Calculated properties

crystal  space group  theory  result
BaY4In5  P4/mmm  r2SCAN  plasma frequency ω_p 3.37 eV; r.m.s. Fermi speed 4.61 ×10⁵ m/s; product of resistivity and mean free path 23.3 ×10⁻¹⁶ Ω m²; minimum plasma frequency 1.99 eV; maximum Drude plasma frequency 3.88 eV; ρ_0λ along the best axis 17.4 ×10⁻¹⁶ Ω m²
TiPt2Au  P4/mmm  r2SCAN  mean imaginary dielectric constant ε₂ due to interband transitions at wavelengths of 800 to 2500 nm 17
RbGa(SeO4)2  P-3  r2SCAN  formation energy from the elements -1.24 eV per atom
Th3AgC  Cmcm  r2SCAN  L* (CIELAB colour) 82; a* coordinate in CIELAB color space 2; b* 3; chroma in the CIE L*a*b* colour space 4
Nb3Fe8Ga  P3m1  r2SCAN  bulk elastic modulus 160 GPa
Ir2Cu3Zn4  C2/m  r2SCAN  unscreened free-carrier plasma energy ħω_p 5.21 eV; minimum principal-axis bare plasma energy ħω_p,min 3.60 eV; position of the lowest plasmon resonance 15.90 eV; −Re(ε)/Im(ε) at a wavelength of 633 nm 0.51; solar absorptance α_s (opaque) 35 %; visible light transmittance of a 10 nm film 26 %
SrCaPdAg  Amm2  r2SCAN  absolute value of eQV_zz/h at the calcium nucleus 0.955 MHz; highest nuclear quadrupole resonance frequency of calcium 0.191 MHz; principal EFG component V_zz at the Pd site -4.07 ×10²¹ V/m²; palladium electric field gradient (EFG) asymmetry parameter 0.19; absolute value of eQV_zz/h at the palladium nucleus 64.9 MHz; highest nuclear quadrupole resonance frequency of palladium 19.3 MHz
Ca3SiO  Imma  r²SCAN shifted to the HSE06 gap  calculated onset–gap separation (E_onset − E_gap) 0.01 eV; photon energy at which the direct absorption coefficient reaches 10 μm⁻¹ 1.19 eV; α at 589 nm (direct transitions only) 24 per μm; limiting efficiency of a 0.5-micrometre-thick solar cell based on the direct absorption spectrum 18.4 %
Mn2Ni3Ga  P-3m1  r2SCAN  local magnetic moment on Mn 3.70 μB; local magnetic moment on Ga -0.03 μB
Sc5Ru4Au  P4/mmm  r2SCAN  average net Bader charge per Sc atom 1.51 e; average net Bader charge per Ru atom -1.54 e; average net Bader charge per Au atom -1.36 e
C17H15N2O3P  P-1  r²SCAN+rVV10  formation energy from the elements -0.15 eV per atom
BaCaZn4  Immm  r2SCAN  per-atom electron population of the occupied Ba(5p) states 6.0; occupied Ba 5p band centre relative to E_F -13.76 eV; per-atom electron population of the occupied Zn(3d) states 10; occupied Zn 3d band centre relative to E_F -7.38 eV
VFeIrPt  Pmmm  r2SCAN  imaginary dielectric function ε_2 (interband only) at 3 eV 27; imaginary dielectric function ε_2 (interband only) at 5 eV 8.5
C16H12ClNO3  P-1  r²SCAN+rVV10  principal EFG component V_zz at the N site -6.02 ×10²¹ V/m²; nitrogen electric field gradient (EFG) asymmetry parameter 0.31; absolute value of eQV_zz/h at the nitrogen nucleus 2.98 MHz; highest nuclear quadrupole resonance frequency of nitrogen 2.46 MHz; principal EFG component V_zz at the Cl site 34.4 ×10²¹ V/m²; chlorine electric field gradient (EFG) asymmetry parameter 0.16
EuSbO4  P21/c  r2SCAN  absolute difference between majority- and minority-spin VBM energies 0.77 eV; opposite-spin CBM relative to the overall CBM 1.99 eV
NaSn(CO3)(PO4)  P21/m  r2SCAN  VB1–VB2 splitting 0.00 eV
BaMgGaAl2  Imm2  r2SCAN  formation energy from the elements -0.33 eV per atom
PaTiO4  P2/c  r2SCAN  hole mass 10° off the bc-plane normal 15 m₀; hole effective mass at 10 degrees from the crystallographic c direction 44 m₀
CuAl2-type Zr2Rh  -  r2SCAN  imaginary dielectric function ε_2 (interband only) at 0.5 eV 80; imaginary dielectric function ε_2 (interband only) at 0.75 eV 61; imaginary dielectric function ε_2 (interband only) at 1 eV 36; imaginary dielectric function ε_2 (interband only) at 1.25 eV 36; imaginary dielectric function ε_2 (interband only) at 1.5 eV 32; imaginary dielectric function ε_2 (interband only) at 2 eV 26
Sc2Mg  P-3m1  r2SCAN  absolute value of eQV_zz/h at the magnesium nucleus 8.06 MHz; highest nuclear quadrupole resonance frequency of magnesium 2.42 MHz
PdZn2  C2/c  r2SCAN  11 component of the elastic stiffness tensor in Voigt notation 231 GPa; 12 component of the elastic stiffness tensor in Voigt notation 104 GPa; 13 component of the elastic stiffness tensor in Voigt notation 63.6 GPa; 22 component of the elastic stiffness tensor in Voigt notation 214 GPa; 23 component of the elastic stiffness tensor in Voigt notation 109 GPa; 33 component of the elastic stiffness tensor in Voigt notation 250 GPa
V2Ga3Al4  C2/m  r2SCAN  average Bader volume of V 13.2 Å^3; average Bader volume of Ga 17.7 Å^3; average Bader volume of Al 13.1 Å^3
Ca3Mn2V3O12  Ia-3d  r²SCAN+U  saturation magnetisation μ_0M_s 0.52 T; P(E_F) 100 %
Ba3RhN3  P63/m  r2SCAN  average Bader volume of Ba 29.1 Å^3; average Bader volume of Rh 20.1 Å^3; average Bader volume of N 17.0 Å^3